BaNiP2Rh [No. 119]
functional: DFT (PBEsol)
density of states within about 0.2 eV of the Fermi level: 0.840 states/eV per atom
shear modulus (Hill average): 27.94 GPa
Young's modulus (Hill average): 75.53 GPa
elastic constant C11: 152.0 GPa
elastic constant C12: 39.19 GPa
elastic constant C13: 65.73 GPa

IrRhScSi2 [No. 119]
functional: AM05
density of states within about 0.2 eV of the Fermi level: 0.388 states/eV per atom

AgHfRuY [No. 99]
functional: DFT-LDA
density of states within about 0.2 eV of the Fermi level: 0.695 states/eV per atom
mean Fermi velocity: 4.181 10⁵ m/s

GaV [No. 63]
functional: DFT (PBEsol)
density of states within about 0.2 eV of the Fermi level: 0.562 states/eV per atom
mean Fermi velocity: 3.009 10⁵ m/s

Co3V2 [No. 71], at 12 GPa
functional: DFT (PBEsol)
density of states within about 0.2 eV of the Fermi level: 1.217 states/eV per atom

AgCaSn3 [No. 107]
functional: AM05+U+SOC
density of states within about 0.2 eV of the Fermi level: 0.362 states/eV per atom

In2GaSb3 [P3m1]
functional: r2SCAN meta-GGA
density of states within about 0.2 eV of the Fermi level: 0.024 states/eV per atom

Al2As2N3P [No. 25]
functional: r2SCAN+rVV10
density of states within about 0.2 eV of the Fermi level: 0.038 states/eV per atom

HfK2NbO6 [No. 225]
functional: SCAN
density of states within about 0.2 eV of the Fermi level: 0.511 states/eV per atom

MoP [P-6m2]
functional: rVV10
density of states within about 0.2 eV of the Fermi level: 0.431 states/eV per atom
mean Fermi velocity: 5.731 10⁵ m/s

C3GeSi3Sn [No. 160]
functional: HSE06 hybrid DFT
density of states within about 0.2 eV of the Fermi level: 0.097 states/eV per atom

CPbSi8 [No. 160]
functional: r2SCAN+SOC
density of states within about 0.2 eV of the Fermi level: 0.112 states/eV per atom

AlGa3P2Sb2 [No. 156], ε_[11-20] = -2%, uniaxial
functional: DFT (PBEsol)
density of states within about 0.2 eV of the Fermi level: 0.059 states/eV per atom
energy relative to the unstrained cell: 2.894 meV/atom
uniaxial stress, positive in tension: -1.890 GPa

Pd3Si2 [No. 166], -1.2% (0001) biaxial strain
functional: r2SCAN meta-GGA
density of states within about 0.2 eV of the Fermi level: 0.431 states/eV per atom
mean in-plane stress, positive in tension: -2.994 GPa

Cu2Ag [Fd-3m], on the lattice of Cu2In
functional: DFT-LDA
density of states within about 0.2 eV of the Fermi level: 0.321 states/eV per atom

MgZr2Sn [P4/mmm]
functional: WC
density of states within about 0.2 eV of the Fermi level: 0.821 states/eV per atom
mean Fermi velocity: 4.010 10⁵ m/s